## Ge(100)-(2×1) with one SH and one H on each dimer (SH all on the same side of the row) and adsorbed SiH2Cl2, intact molecule, surface coverage 0.78 nm^-2
r²SCAN+rVV10 results
shortest nonbonded distance from adsorbate Si to surface S: 3.53 Å
largest change in Si-Cl bond length on adsorption: 0.014 Å
largest change in Si-H bond length on adsorption: -0.007 Å